r2SCAN predicts that the (100) facet of indium gallium phosphide In3Ga2P5 (I-4m2) (6.0 Å thick film) has a valence band maximum below the vacuum level of 5.36 eV. HSE06 gives the (100) facet of cadmium tin selenide Cd3SnSe4 (I-42m) (6.2 Å thick film) a valence band maximum below the vacuum level of 6.33 eV. r²SCAN+D3(BJ) gives a Cs2 F5 O1 Sb1(100) slab (I4mm) (12.6 Å thick film) a valence band maximum below the vacuum level of 6.26 eV. r2SCAN gives a sheet of Sn2HfF8 a valence band maximum below the vacuum level of 6.75 eV. SG4 gives a Se1 Te1 Zn2(010) slab (Cm) (10.4 Å thick film) a valence band maximum below the vacuum level of 5.28 eV. WC predicts that the (10-11) surface of Li4BaAs2 (R-3m) (11.4 Å film) has a valence band maximum below the vacuum level of 2.96 eV. TM predicts that an In4 S3 Se3(100) slab (C2) (14.7 Å thick film) has a valence band maximum below the vacuum level of 5.89 eV. r²SCAN+D3(BJ) gives an O4 Sb1 Sc1(001) slab (P2_1/c) (13.2 Å thick film) a valence band maximum below the vacuum level of 7.13 eV. PBEsol predicts that an As1 Ge1 P1 Zn1(010) slab (Cc) (11.8 Å thick film) has a valence band maximum below the vacuum level of 5.11 eV. HSE06 gives a stannite-type CuZn2InS4(100) slab (8.1 Å thick film) a valence band maximum below the vacuum level of 5.71 eV. HSE03 gives a Br1 H1 In1(001) slab (C2/m) (13.4 Å thick film) a valence band maximum below the vacuum level of 5.46 eV. r²SCAN+D3(BJ) gives an yttrium indate(001) slab (Pnma) (5.5 Å thick film) a valence band maximum below the vacuum level of 6.13 eV. HSE06 predicts that the (0001) surface of YLuO3 (R-3) (19.8 Å film) has a valence band maximum below the vacuum level of 4.33 eV. HISS gives a sheet of In1 Si1 Te3 (C2/m) (number of layers: 1) a valence band maximum below the vacuum level of 5.92 eV. BEEF-vdW predicts that the (11-20) surface of Ge3SeTe2 (P3m1) (8.2 Å film) has a valence band maximum below the vacuum level of 5.08 eV. r²SCAN+D3(BJ)-ATM gives the (010) surface of Hg2Zn3Se3Te2 (Cm) (6.3 Å film) a valence band maximum below the vacuum level of 5.56 eV. r²SCAN+rVV10 predicts that the (100) facet of copper nickel oxide CuNiO2 (C2/m) (4.8 Å thick film) (remark: doubtful) has a valence band maximum below the vacuum level of 5.10 eV. HSE06 gives an Al3 As3 In1 P1(11-20) slab (P3m1) (10.1 Å thick film) a valence band maximum below the vacuum level of 5.66 eV. HISS predicts that the (11-20) facet of sodium lanthanum chloride Na3LaCl6 (R-3) (14.0 Å thick film) has a valence band maximum below the vacuum level of 8.42 eV. r2SCAN gives a beta-RbCrCl3(100) slab (18.0 Å thick film) (remark: not the ground state) a valence band maximum below the vacuum level of 3.80 eV. OFR2 gives the (10-10) facet of sodium thorium fluoride Na2ThF6 (P321) (15.6 Å thick film) a valence band maximum below the vacuum level of 7.68 eV. r2SCAN predicts that the (110) facet of lithium uranium bromide Li2UBr6 (C2/m) (11.3 Å thick film) has a valence band maximum below the vacuum level of 6.30 eV. HSE06 gives the (001) surface of NaLiZnSe2 (C2/m) (7.9 Å film) a valence band maximum below the vacuum level of 5.09 eV. vdW-DF-cx predicts that a (010) film of scandium bismuth sulfide ScBiS2 (film thickness ca. 7 Å, Miller–Bravais indices {11-20} in the hexagonal parent, La substitution at the outermost Sc positions) (remark: doubtful: the cells may differ in a second way, such as a distortion that only some of them made, so their differences needn't come from the stated change) has a valence band maximum below the vacuum level of 2.82 eV.